Ga2Al2AsSb3 [Cm], (010) surface, 4.3 Å film / PBEsol / electron affinity χ 3.77 eV
HfMoO4 [I41/amd], (110) surface, 3.5 Å film / r²SCAN+D3(BJ)-ATM / electron affinity χ 2.79 eV